First-principles data

optB88-vdW//r2SCAN+rVV10 run on amorphous SiO2 with 4.1 OH per nm², reaction Ru(C6H6)(chd) → Ru(C6H6)* + chd (Ru(C6H6)(chd) = (benzene)(1,3-cyclohexadiene)ruthenium) at a full inhibitor layer of acetic acid (bound by AcOH + OH* → C2H3O2* + H2O; 3.4 per nm²), 1.45 nm² cell (remark: not checked against measurements; from a constrained structure, not a true saddle; one patch of a glass that a learned potential made; the constraint may raise the top; the products lie above the transition state; the slab has a lower form) finished: apparent activation energy relative to the separated reactants = 1.97 eV, increase in TS energy caused by the inhibitor, relative to the uninhibited surface, each at its best site = 1.63 eV
rev-vdW-DF2//r2SCAN+rVV10 run on clean TiN(100), reaction Ru(tmm)(CO)3 → Ru(tmm)(CO)2* + CO* (Ru(tmm)(CO)3 = tricarbonyl(trimethylenemethane)ruthenium) at a full inhibitor layer of butylphosphonic acid (bound by BuPO3H2 → PC4H10O3* + ½ H2; 5.6 per nm²), less one molecule per cell,, 1.78 nm² periodic slab model (remark: not checked against measurements; from a constrained structure, not a true saddle) finished: apparent activation energy relative to the separated reactants = 3.77 eV, activation barrier relative to the adsorbed state = 4.21 eV, increase in TS energy caused by the inhibitor, relative to the uninhibited surface, each at its best site = 4.07 eV